DFT results

BaPd2Si (R-3m) was studied in SevenNet-l3i5 (machine-learned potential), where its elastic constant C44 equals 14.45 GPa, its Poisson's ratio (Hill average) equals 0.380, its longitudinal speed of sound in a polycrystal equals 3.957 km/s, its transverse speed of sound in a polycrystal equals 1.743 km/s and its elastic Debye temperature equals 204.2 K.
tetragonal indium orthoniobate (I-4m2) was studied in HSE, where its density equals 5.441 g/cm³, its mean distance to the nearest neighbour equals 1.996 Å, its lattice constant a equals 3.865 Å, its lattice constant c equals 11.10 Å and its mean distance from the In site to its 6 nearest neighbours equals 2.198 Å.